## outward diffusion of O at the Pd(111) surface, the most weakly bound atom of an adsorbed layer of 10.1 O atoms/nm² (6 per cell), with the others left on the surface, from its most stable site 2.15 to 4.3 Å deep to that up to 2.15 Å deep
RPBE + harmonic transition-state theory on rescaled rev-vdW-DF2 geometries and vibrations results
remark: not checked against measurements; the saddle leads to a state with another adatom moved
decimal logarithm of the rate constant k in reciprocal seconds at 200 °C: 8.7
decimal logarithm of the rate constant k in reciprocal seconds at 300 °C: 9.5
decimal logarithm of the rate constant k in reciprocal seconds at 400 °C: 10.0